Computed values

HISS predicts that Bi on the Al site in α-aluminum oxide (R-3c, no. 167) (net spin moment: 0 μB for charge +2, 1 μB for charge +1) (remark: such values missed their lab check) has a full width at half maximum of the emission band at 0 K for electron capture at charge +2 of 0.74 eV and a free-to-bound emission linewidth at 0 K (hole capture in charge state +1) of 0.67 eV.
DD-r2SCAN gives Mg on the Hf site paired with Ti on the Hf site in m-hafnia (total magnetic moment 0 μB for q = 0 and 1 μB for q = -1, metastable configuration at q = -1) (remark: one charge is never the lowest (negative U); the host also self-traps holes; such values missed their lab check) a free-to-bound emission linewidth at 0 K (hole capture in charge state -1) of 0.59 eV.
r²SCAN predicts that Sn on La's site in hexagonal La2O3 (P-3m1) (net spin 0 μB at charge +1 and 1 μB at charge 0, in a metastable form at charge +1) (remark: one charge is never the lowest (negative U); such values missed their lab check) has a full width at half maximum of the emission band at 0 K for electron capture at charge +1 of 0.50 eV.
HSE predicts that Si on the Y site in cubic yttria (at the Y site with 6 O neighbors (average distance 2.28 Å), spin moment 0 μB in the +1 charge state and 1 μB in the 0 charge state) (remark: one charge is never the lowest (negative U); the host also self-traps holes; such values missed their lab check) has a free-to-bound emission linewidth at 0 K (hole capture in charge state 0) of 0.53 eV.